compound	system	method	remark	mean energy of the Ce f level in the conduction band (above the valence band edge) [eV]	bottom of the Ce f level in the conduction band (above the valence band edge) [eV]	top of the Ce f level in the conduction band (above the valence band edge) [eV]	filling of the Ce f level in the conduction band [%]	share on Ce of the Ce f level in the conduction band [%]
rutile GeO2 (P42/mnm) with Ce at 6.25% of the Ge positions and a dopant density of 2.2 × 10²¹ /cm³	neutral dopant superlattice, lattice fixed at the undoped r2SCAN value, D2h site, without SOC	DFT (r2SCAN)	not checked against measurements; another form is close in energy, and other methods may prefer it	3.23	2.94	3.73	0.0	92